Computed values

- monoclinic Sc₂CuAl₃ [Cm, no. 8]: r2SCAN+SOC density of states within about 0.2 eV of the Fermi level 0.623 states/eV per atom